CuGeAsS (Pca21); r2SCAN+rVV10; shear modulus 39 GPa; Young's modulus 102 GPa
tetragonal YNb₂Al₄ (I4/mmm); DFT-r2SCAN; shear modulus 82 GPa; Young's modulus 200 GPa
hexagonal ZrO (P-62m); DFT-r2SCAN; shear modulus 127 GPa; Young's modulus 316 GPa
orthorhombic Ti₄AgIn (Cmmm); DFT-r2SCAN; shear modulus 38 GPa; Young's modulus 103 GPa
tetragonal ZrTi₃As₂ (I4mm); r2SCAN+rVV10; shear modulus 73 GPa; Young's modulus 189 GPa
orthorhombic Ni₄Si (Cmmm); DFT-r2SCAN; shear modulus 99 GPa; Young's modulus 260 GPa
tetragonal Sc₄Ni₃Al₁₆ (P4/mmm); DFT-r2SCAN; shear modulus 69 GPa; Young's modulus 169 GPa
orthorhombic Nd₁₁Rh₄Cd₉ (Cmmm); DFT-r2SCAN; shear modulus 27 GPa; Young's modulus 72 GPa